Computed values

According to a learned potential (on structures that it relaxed and DFT didn't), tetragonal BaO$_2$ in I4/mmm (ion: H, by: interstitial, directions: 1) has a migration barrier for interstitial H along the easiest path, by a learned potential of 0.35 eV.
According to a learned potential (on structures that it relaxed and DFT didn't), WO$_3$ in Pnma (ion: H, by: interstitial, directions: 1) has a migration barrier for interstitial H along the easiest path, by a learned potential of 0.24 eV.
At the a learned potential (on structures that it relaxed and DFT didn't) level, YbAlV$_2$O$_8$ in C2/m (ion: H, by: interstitial, directions: 1) shows a migration barrier for interstitial H along the easiest path, by a learned potential of 0.25 eV.
At the a learned potential (on structures that it relaxed and DFT didn't) level, Na$_2$SiO$_3$ in Cmc2$_1$ (ion: H, by: interstitial, directions: 1) shows a migration barrier for interstitial H along the easiest path, by a learned potential of 0.43 eV.
According to a learned potential (on structures that it relaxed and DFT didn't), SrLaAlGeO6 in P4mm (ion: H, by: interstitial, directions: 1) has a migration barrier for interstitial H along the easiest path, by a learned potential of 0.38 eV.
According to a learned potential (on structures that it relaxed and DFT didn't), NbIO$_6$ in R$\bar{3}$ (ion: H, by: interstitial, directions: 1) has a migration barrier for interstitial H along the easiest path, by a learned potential of 0.12 eV.